Simulation summary

Q: What does GGA-PBEsol give for La$_8$Ir$_3$ (#148)?
A: The formation energy per atom is -0.37 eV atom⁻¹.

Task: estimate the PET-OMAD-S (machine-learned potential) result for the neutral point defect $\mathrm{Ir_{V}}$ in VIr$_6$Rh (#123) (32-atom supercell, elemental reference states).
Answer: E$_f$ 1.88 eV

Task: estimate the r²SCAN+SOC result for a MgRu$_2$Sn$_2$(100) slab (#127) (3.7 Å thick film).
Answer: work function 4.44 eV

Task: estimate the GGA-PBEsol result for Ta substituting for Hf in HfZrO4 (I41md) (1 in 4).
Answer: ΔE$_{sub}$ 3.45 eV

Q: What does GGA-PBEsol give for Pd$_2$Ge$_2$SeS (#4)?
A: The volume is 17.5 Å³ per atom.

Task: estimate the r²SCAN result for the point defect $\mathrm{Rh_{Ni}}$ in perovskite LaNiO$_3$ (#167) (with 12.5% rhodium).
Answer: mean density of states in a window of roughly ±0.4 eV centred on E$_F$ 0.208 states/eV per atom and maximum atom-resolved spin moment 1.268 μ_B

Q: What does r²SCAN give for the (110) surface of MoPt2Ag (P4/mmm) (5.9 Å film)?
A: The E$_{surf}$ is 2.16 J/m^2.

Task: estimate the HISS result for a ScCoC$_2$(100) slab (#129) (11.6 Å thick film).
Answer: calculated E$_g$ 0.00 eV

Q: What does r²SCAN give for Ba$_2$RuAlO$_6$ (#225) (remark: not the ground state)?
A: The formation energy per atom is -2.53 eV atom⁻¹.

Q: What does r²SCAN give for the point defect $\mathrm{Ta_{Al}}$ (6-fold site) in Pt$_2$Al$_3$ (#164) (1/18 substitution)?
A: The ΔE$_{sub}$ is 2.37 eV.

Task: estimate the HSE06 result for a Cs$_2$Zn$_2$STe$_2$(110) slab (#12) (12.4 Å thick film).
Answer: average nearest-neighbour interatomic distance 2.701 angstrom, separation of the film's two opposite outermost atomic planes 12.03 angstrom and smallest interatomic separation 2.242 angstrom

Q: What does optB86b-vdW give for a SnGeBi$_2$Se$_5$(010) slab (#8) (8.7 Å thick film)?
A: The calculated E$_g$ is 0.41 eV.

Task: estimate the GGA-PBEsol result for the neutral point defect $\mathrm{Vac_{Cd}}$ (site 3 of 3) in Pb$_4$Cd$_3$S$_5$Te$_2$ (#1) (periodic cell with 28 atoms).
Answer: calculated maximum bandgap in the neighbourhood of the Fermi energy 0.647 eV and calculated HOMO-LUMO gap 0.000 eV

Task: estimate the HSE06 result for a Ga$_2$AlAs$_3$(100) slab (#5) (6.0 Å thick film).
Answer: EA 4.65 eV

Task: estimate the SevenNet-l3i5 (machine-learned potential) result for a neutral F vacancy (next to 2 Mg) in Na2MgAlF7 (Imma) (44-atom cell, from the pure elements).
Answer: E$_f$ 5.31 eV

Q: What does GGA-PBEsol give for a Mo$_8$Ru(110) slab (#139) (19.8 Å thick film)?
A: The E$_{surf}$ is 3.17 J/m^2.